crystal  symmetry  system  theory  remark  result
Nb2Se  C2/m, #12  (100) slab, 6.9 Å film  HSE06 hybrid DFT  doubtful: it includes the strain energy of another functional's geometry  E_surf 1.02 J/m²
CuLaNiSi2  I-4m2, #119  (100) slab, 8.2 Å film  AM05  doubtful: it includes the strain energy of another functional's geometry  E_surf 1.76 J/m²
Ta3W2Mo  Cmmm  neutral Ta-on-W antisite (site 2 of 3), 36-atom cell  r2SCAN meta-GGA  -  DOS within ~0.4 eV of EF 0.753 states/eV per atom
ZrTi2SnS8  P2/m  Nb substituting for Sn, 1 in 4  vdW-DF-cx  doubtful: it includes the strain energy of another functional's geometry  substitutional energy -2.56 eV
NbZn3Zr4  P4/mmm, #123  Na-on-Zr substitution (Na_Zr) (next to 4 Nb, 4 Zn and 6 Zr), 25% Na  optB88-vdW  -  DOS within ~0.4 eV of EF 0.881 states/eV per atom
Ag3Cu  R-3m, #166  -  MACE-MPA-0 (machine-learned potential)  -  compression modulus 90 GPa
SiN2  Pa-3  Ru substituting for Si, 6.25% Ru  r2SCAN meta-GGA  -  unit-cell parameter a 4.470 angstrom; mean dopant–neighbour distance over the 6 closest atoms 2.005 angstrom; relative change in mean atomic volume 2.063 %
Ca2MgNi4Sb3  P-4m2, #115  neutral Ni-on-Sb antisite defect (Ni_Sb) (4-fold site), 30-atom cell  r2SCAN meta-GGA  -  DOS within ~0.4 eV of EF 0.648 states/eV per atom
Ti2Ni2Al  P4/mbm  -  SevenNet-l3i5 (machine-learned potential)  -  Voigt–Reuss–Hill shear modulus 33.34 GPa; Hill-averaged Young's modulus 93.11 GPa; C11 196.3 GPa; C12 148.1 GPa; C13 135.7 GPa; C33 149.3 GPa
HfNbCoSi2  C2/m  Zn substituting for Si (next to 3 Co, 4 Hf, 1 Nb and 1 Si), 1 in 12  r2SCAN meta-GGA  -  substitutional energy 1.90 eV
vacancy-ordered double perovskite Br6Cs2Hf  Fm-3m, #225  (111) slab, 12.4 Å film  HSE06 hybrid DFT  -  theoretical minimum direct band gap 4.618 eV
La5PtZn4  P4/mmm, #123  -  optB88-vdW  -  DOS within ~0.2 eV of EF 0.934 states/eV per atom